Computed values

Li2HP3O9 (P1) / DFT (r2SCAN) / electron mass 3° off the a-axis 0.51 m0 / electron mass 13° off the [01−1] direction 0.57 m0 / electron mass 13° off the [011] direction 0.73 m0
Na3B3O5(OH)2 (Pnma) / DFT (r2SCAN) / number of 1s electrons per hydrogen atom in filled states 0.4 / DOS-weighted average of E − E_VBM over occupied H 1s states -6.21 eV / number of 2p electrons per boron atom in filled states 1.1 / DOS-weighted average of E − E_VBM over occupied B 2p states -4.90 eV / number of 2p electrons per oxygen atom in filled states 5.0 / DOS-weighted average of E − E_VBM over occupied O 2p states -2.87 eV